Q: What does Boltzmann equation in the hybrid HSE06 give for Sr3Ga3N5 (P-1)?
A: The relative coherence contribution to the lattice thermal conductivity at room temperature (BTE, HSE06) is 10.00 %, the anisotropy factor κ_lat(max)/κ_lat(min) at room temperature from the BTE with the HSE06 hybrid functional is 1.35, the lowest principal lattice thermal conductivity κ_lat at room temperature with the HSE06 hybrid functional is 3.13 W/m-K, the average phonon linewidth-to-frequency ratio at room temperature from the Boltzmann transport equation with HSE06 is 2.03 % and the orientationally averaged κ_ph at room temperature from the BTE with HSE06 force constants is 3.53 W/m-K.